DFT results

## NbS2Cl2 (C2/m)
SG4 results
remark: doubtful: it includes the strain energy of another functional's geometry
formation energy per atom: -1.1 eV per atom

## rhombohedral F6 Fe1 Li1 (R-3), [0001]–[11-20] shear strain: +1.8%
PBEsol0 results
net magnetization: 0.4 Bohr magnetons per atom